Computed values

compound	space group	functional	result
tetragonal ordered In₀.₅Al₀.₅P₀.₂₅Sb₀.₇₅	P-4m2, tetragonal	LDA	calculated band-gap energy 0.45 eV
monoclinic BiSbTe₃	Cm, monoclinic	PET-OMAD-S+D3(BJ) (machine-learned potential)	bulk modulus K 38 GPa